Simulation summary

| crystal | symmetry | functional | shortest distance from W to its first shell of neighbours [Å] | longest distance from W to its first shell of neighbours [Å] |
|---|---|---|---|---|
| MoO4S4W3 | Pm, No. 6 | r2SCAN+D3(BJ) | 1.990 | 2.068 |
| monoclinic tungsten(VI) oxide | P21/c, No. 14 | DFT (r2SCAN) | 1.774 | 2.103 |